First-principles data

## F_O defect in amorphous InGaZnO4 with a low mass density of 5.24 g cm⁻³, O site with d(O–Ga) = 1.87 Å and d(O–In) = 2.11, 2.15 Å in the defect-free cell
hybrid DFT (HSE06) results
remark: a learned potential made the glass; not checked against measurements; one site in one model; in a larger cell the conduction band may take its electrons
transition level ε(+1/−1) measured down from the CBM: -0.66 eV

## interstitial O in a non-crystalline In-Ga-Zn mixed oxide (In:Ga:Zn = 2:1:1 by moles of metal), at a site where it rests at charge 0 as a peroxide ion, with O bonded to In at 2.25 Å, In at 2.30 Å, In at 2.63 Å, and O bonded to In at 2.18 Å, In at 2.29 Å, In at 2.30 Å
DD-PBE0 results
remark: a learned potential made the glass; not checked against measurements, and a related check on crystals missed; one site in one model; includes a lasting rearrangement of the glass
transition level ε(0/−2) measured down from the CBM: 1.40 eV
transition level ε(0/−2) measured from the VBM: 1.71 eV

## single N-for-O substitution in an amorphous oxide with cation composition In:Ga:Zn = 5:1:6, mean of the values at the individual sites
HISS results
remark: a learned potential made the glass; not checked against measurements, and a related check on crystals missed
transition level ε(+1/−1) measured down from the CBM: 0.91 eV
transition level ε(+1/−1) measured from the VBM: 2.13 eV

## O vacancy in amorphous In–Ga–Zn–O with a cation ratio In:Ga:Zn of 2:3:1, mean over samples
HSE06 (relaxed in HSE06) results
remark: a learned potential made the glass; not checked against measurements; the RPA puts such levels lower in energy
(+2/0) charge transition level below the conduction band minimum, between the most stable site of each charge state: -0.11 eV

## single N-for-O substitution in an amorphous oxide with cation composition In:Ga:Zn = 1:3:2, oxygen site, original nearest neighbors: Ga 1.84 Å, Zn 1.89 Å, In 2.16 Å
hybrid DFT (HSE06) results
remark: a learned potential made the glass; not checked against measurements, and a related check on crystals missed; the RPA puts such levels lower in energy; one site in one model; may include the glass's own relaxation
transition level ε(+1/−1) measured down from the CBM: 1.10 eV

## one N atom replacing one O atom in amorphous Ga-Zn oxide (Ga:Zn atomic ratio 5:1), site: O, original bonds: O–Ga 1.81 Å, O–Ga 1.84 Å, O–Zn 2.08 Å
HSE06 (relaxed in HSE06) results
remark: a learned potential made the glass; not checked against measurements, and a related check on crystals missed; the RPA puts such levels lower in energy; one site in one model
transition level ε(+1/−1) measured down from the CBM: 1.67 eV

## interstitial O in a non-crystalline In-Ga-Zn mixed oxide (In:Ga:Zn = 2:1:2 by moles of metal), at a site where it rests at charge 0 as a peroxide ion, with O bonded to Zn at 2.10 Å, In at 2.20 Å, In at 2.21 Å, and O bonded to In at 2.28 Å, In at 2.41 Å, In at 2.51 Å
DD-PBE0 results
remark: a learned potential made the glass; not checked against measurements, and a related check on crystals missed; a single hole may be bound too weakly; one site in one model
transition level ε(0/−1) measured down from the CBM: 0.60 eV
transition level ε(−1/−2) measured down from the CBM: 1.89 eV
transition level ε(0/−1) measured from the VBM: 2.63 eV
transition level ε(−1/−2) measured from the VBM: 1.34 eV

## interstitial O in a non-crystalline In-Ga-Zn mixed oxide (In:Ga:Zn = 2:1:3 by moles of metal), at a site where it rests at charge 0 as a peroxide ion, with O bonded to Zn at 1.99 Å, Zn at 2.01 Å, Zn at 2.41 Å, and O bonded to Zn at 2.05 Å, Zn at 2.18 Å, In at 2.27 Å
DD-PBE0 results
remark: a learned potential made the glass; not checked against measurements, and a related check on crystals missed; a single hole may be bound too weakly; one site in one model; includes a lasting rearrangement of the glass
transition level ε(0/−1) measured down from the CBM: 0.59 eV
transition level ε(−1/−2) measured down from the CBM: 1.15 eV
transition level ε(0/−1) measured from the VBM: 2.30 eV
transition level ε(−1/−2) measured from the VBM: 1.74 eV

## one F atom replacing one O atom in amorphous In-Zn oxide (In:Zn atomic ratio 1:1), oxygen position formerly bound to three zinc atoms at 1.93, 1.95 and 2.18 Å and one indium atom at 2.05 Å
HSE06 (relaxed in HSE06) results
remark: a learned potential made the glass; not checked against measurements; one site in one model; includes a lasting rearrangement of the glass
transition level ε(+1/−1) measured down from the CBM: -2.37 eV

## oxygen vacancy (V_O) in amorphous gallium zinc oxide with Ga:Zn = 1:5, sample #3, 150 atoms
HISS results
remark: a learned potential made the glass; not checked against measurements
(+2/0) charge transition level below the conduction band minimum, between the most stable site of each charge state: 0.68 eV

## N on O's site in amorphous In-Ga-Zn oxide (In:Ga:Zn = 1:1:2), mean over sites
HISS results
remark: a learned potential made the glass; not checked against measurements, and a related check on crystals missed; a single hole may be bound too weakly
transition level ε(+1/0) measured down from the CBM: 1.62 eV
transition level ε(0/−1) measured down from the CBM: 1.33 eV
transition level ε(+1/0) measured from the VBM: 1.78 eV
transition level ε(0/−1) measured from the VBM: 2.08 eV

## interstitial H in a non-crystalline In-Ga-Zn mixed oxide (In:Ga:Zn = 5:1:3 by moles of metal), sample #5, 168 atoms
DFT (r2SCAN) results
remark: a learned potential made the glass; not checked against measurements; the RPA puts such levels lower in energy; the trap may ionise in a larger cell
(+1/-1) charge transition level below the conduction band minimum, between the most stable site of each charge state: -1.18 eV

## interstitial H in amorphous In-Ga oxide (In:Ga = 1:5), 180-atom sample no. 6
DFT (r2SCAN) results
remark: a learned potential made the glass; not checked against measurements; the RPA puts such levels lower in energy
position of the (+1/-1) defect level below the bottom of the conduction band (energetically most favourable site for each charge, hydride centres only at -1): -0.94 eV
(+1/-1) charge transition level below the conduction band minimum, between the most stable site of each charge state: -0.66 eV

## interstitial O in amorphous In-Zn oxide (In:Zn = 1:5), at a site where it rests at charge 0 as a peroxide ion, with O bonded to Zn at 1.99 Å, Zn at 2.01 Å, Zn at 2.30 Å, and O bonded to Zn at 1.96 Å, Zn at 2.05 Å
DFT (r2SCAN) results
remark: a learned potential made the glass; not checked against measurements, and a related check on crystals missed; the RPA puts such levels lower in energy; one site in one model; in a larger cell the conduction band may take its electrons
transition level ε(0/−2) measured down from the CBM: 0.22 eV

## single N-for-O substitution in an amorphous oxide with cation composition In:Ga:Zn = 3:2:1, O site coordinated by one Ga (1.89 Å), one Zn (1.94 Å) and two In (2.18, 2.49 Å) in the pristine host
HISS results
remark: a learned potential made the glass; not checked against measurements, and a related check on crystals missed; one site in one model
transition level ε(+1/−1) measured down from the CBM: 1.42 eV
transition level ε(+1/−1) measured from the VBM: 2.01 eV

## H_O in a-InZnO (In:Zn = 2:1), mean of the values at the individual sites
hybrid DFT (HSE06) results
remark: a learned potential made the glass; not checked against measurements; the RPA puts such levels lower in energy; leaves out sites that trap nothing, so probably too deep for the whole film; some of its traps are shallow in r2SCAN, and may ionise in a larger cell
transition level ε(+1/−1) measured down from the CBM: -1.10 eV
position of the +1/-1 charge-state transition below the conduction band bottom, once each charge state has taken any downhill hop: -1.28 eV

## self-trapped holes (a peroxide at charge +2) in amorphous In-Ga-Zn oxide (In:Ga:Zn = 1:2:1), on atoms within a few Å of an O site at the top of the valence band, originally bonded to Zn at 1.89 Å, Zn at 1.92 Å, Zn at 1.94 Å
HSE06 (relaxed in HSE06) results
remark: a learned potential made the glass; not checked against measurements, and a related check on crystals missed; one site in one model; includes a lasting rearrangement of the glass
transition level ε(+2/0) measured down from the CBM: 2.05 eV
transition level ε(+2/+1) measured down from the CBM: 1.73 eV
transition level ε(+2/0) measured from the VBM: 0.79 eV
transition level ε(+2/+1) measured from the VBM: 1.12 eV

## single N-for-O substitution in an amorphous oxide with cation composition In:Ga:Zn = 4:1:1, at an O site with original In–O bond lengths of 2.08, 2.12 and 2.13 Å
DFT (r2SCAN) results
remark: a learned potential made the glass; not checked against measurements, and a related check on crystals missed; a single hole may be bound too weakly; one site in one model
transition level ε(+1/0) measured down from the CBM: 0.51 eV
transition level ε(+1/0) measured from the VBM: 0.53 eV